compound & space group & system & theory & work function [eV] \\
\hline
K3Pd8Hg & P63/mmc & (10-10) surface & r2SCAN & 2.95 \\
AuReN$_{2}$ & P6$_{3}$/mmc, hexagonal & (10$\bar{1}$0) slab & PBEsol & 6.02 \\
ScCu$_{2}$Al & Fm$\bar{3}$m, cubic & (110) slab & r2SCAN & 3.83 \\
Pt$_{3}$GaGe$_{5}$ & Pmn2$_{1}$, orthorhombic & (100) slab & r2SCAN & 4.67 \\
Ti$_{3}$AlGeSi$_{4}$ & I4$_{1}$/amd, tetragonal & (110) slab & r2SCAN & 4.22 \\
Sr$_{5}$Ir$_{4}$As$_{4}$Br$_{2}$F$_{4}$ & I4/mmm, tetragonal & (001) slab & r2SCAN & 4.07 \\
NiPtSi$_{2}$ & P2$_{1}$/m, monoclinic & (210) slab, without spin polarization & r2SCAN & 5.17 \\
Ni4Ge3Si & P21/m & (10-3) surface, no spin & r2SCAN & 4.68 \\